First-principles data

| Crystal | Case | Theory | Remark | Ideal coercive field from the steepest point of the switching energy profile, forward [MV/cm] | Ec (intrinsic, max. path slope, backward) [MV/cm] |
|---|---|---|---|---|---|
| wurtzite Al0.67Sc0.33N with Zn on 2.08% of the cation sites and O on 2.08% of the anion sites | stress-free, one quasi-random Al31Sc16ZnN47O cell, uniform polarization reversal through the layered hexagonal structure | PBEsol | the same calculation in r2SCAN+rVV10 missed its lab check; real films switch at far lower fields | 8.2 | 8.0 |